DFT results

Compound  Symmetry  Case  Functional  Remark  ΔE_sub [eV]
InAlSb2  R3m  substitutional silicon on the antimony site (Si_Sb) (next to 3 Al and 1 In), 1 of 14 replaced  r²SCAN  doubtful  1.22